Calculated properties

In3AlTi2Se10 [Cm] was studied in r2SCAN+rVV10, where its cell volume per atom equals 24.6 A^3/atom. Within ensemble Monte Carlo (on r2SCAN's valleys corrected by HSE06), Li2GeS3 [Imm2] (remark: with couplings borrowed from higher states) is found to have a Monte Carlo electron mobility along the field of 130 cm² V⁻¹ s⁻¹, a mean electron energy ⟨E⟩ (F = 100 kV/cm) of 0.050 eV, a transient electron drift velocity averaged over the initial 50 nm at 100 kV/cm of 0.87 10⁷ cm/s and an electron drift velocity at 100 kV/cm of 0.90 10⁷ cm/s.